DFT results

Compound, System, Functional, Remark, Electric quadrupole coupling constant C_Q of the O-17 nucleus [MHz], EFG asymmetry parameter η
amorphous GaZnO_x (Ga/Zn = 1/1), "O atom (bonded to 2 Ga at 1.78 Å), defect-free, melt-quenched sample 1", r²SCAN, such values missed their lab check; a learned potential made the glass, -4.97, 0.89